Computed values

With r2SCAN+D4, we obtain for C11H20N2O3 [P1] (remark: doubtful: the cell isn't fully relaxed) a hole mass (harmonic mean over directions) of 4.086 m_e. With MS2, we obtain for GeH2I2 [C2/m] (remark: doubtful) a hole mass (harmonic mean over directions) of 1.256 m_e. With r2SCAN+D3(BJ), we obtain for monoclinic Sr2MgBr6 [C2/m] a hole mass (harmonic mean over directions) of 1.585 m_e, a shear modulus (Hill average) of 13.16 GPa, a Young's modulus (Hill average) of 33.72 GPa and a Poisson's ratio (Hill average) of 0.281. With DFT-PBEsol, we obtain for tetragonal K2SCl4Br2 [I4/mmm] a hole mass (harmonic mean over directions) of 1.284 m_e. With DFT-PBEsol, we obtain for cubic PbZrO3 [Pm-3m] (remark: doubtful: two programs disagree under PBEsol) a hole mass (harmonic mean over directions) of 1.563 m_e. Calculations on monoclinic SrSnSe2 [Cm] with DFT-PBEsol (remark: doubtful: the gap is so narrow that the bands may be inverted) yield a hole mass (harmonic mean over directions) of 0.114 m_e. Calculations on orthorhombic ordered Cs2AgAs0.5P0.5 [Amm2] with mBJ yield a hole mass (harmonic mean over directions) of 1.525 m_e. With DFT-PBEsol, we obtain for 3C-SiC (biaxial ε∥ = +1%, (111) plane) a hole mass (harmonic mean over directions) of 0.511 m_e, an energy relative to the unstrained cell of 3.568 meV/atom and a mean in-plane stress, positive in tension of 5.691 GPa. When unstrained SiC (3C, F-43m) is measured, the hole mass is 0.45 m_e. With DFT (r2SCAN), we obtain for rhombohedral LiScSn2O6 [R3] (remark: doubtful) a hole mass (harmonic mean over directions) of 3.625 m_e. Calculations on trigonal RaMgSbH [P3m1] (in the RaMgAsH lattice) with SCAN+rVV10 yield a hole mass (harmonic mean over directions) of 0.399 m_e. With DFT-PBEsol, we obtain for ullmannite-type IrBiSe (+1.6% strain applied along the [111] axis) a hole mass (harmonic mean over directions) of 0.335 m_e, an energy relative to the unstrained cell of 2.675 meV/atom and a uniaxial stress, positive in tension of 2.615 GPa. Calculations on monoclinic Si2H2Cl4 [P21/c] (+1.5% strain applied along the [001] axis) with rVV10 (remark: doubtful) yield a hole mass (harmonic mean over directions) of 2.660 m_e. With TASK, we obtain for hexagonal LaSH [P-6m2] a hole mass (harmonic mean over directions) of 0.492 m_e. Calculations on triclinic C12H24N2S2 [P-1] (pressurized to 4.5 GPa) with r2SCAN+rVV10 (remark: doubtful) yield a hole mass (harmonic mean over directions) of 4.905 m_e. With DFT-PBEsol, we obtain for monoclinic LiCdInSe3 [Cm] (biaxial ε∥ = +1%, (010) plane) a hole mass (harmonic mean over directions) of 0.363 m_e, an energy relative to the unstrained cell of 1.012 meV/atom and a mean in-plane stress, positive in tension of 0.611 GPa. With r2SCAN+rVV10, we obtain for orthorhombic CO2 [Pbcn] (pressurized to 3 GPa) (remark: doubtful) a hole mass (harmonic mean over directions) of 2.186 m_e.